Calculated properties

monoclinic TaSn₂S₄Se₂ (Cm, #8), two-dimensional structure, 2-layer / HSE06+D3(BJ) (remark: doubtful) / workfunction: 5.4 eV
Rb2AgBr3Cl (Amm2), neutral Cl vacancy, 28-atom cell / PBEsol / average DOS within approximately ±0.4 eV of the Fermi level: 0.305 states/eV per atom
(110) tetragonal MgSc₃Ni₂ surface (P4/mmm, #123), 6.7-Å-thick slab / r2SCAN (remark: doubtful) / average DOS within approximately ±0.2 eV of the Fermi level: 0.719 states/eV per atom
(110) monoclinic Zr₆N₅ surface (C2/m, #12), 4.6-Å-thick slab / HSE06 (remark: doubtful: it includes the strain energy of another functional's geometry) / surface energy: 2.3 J/m2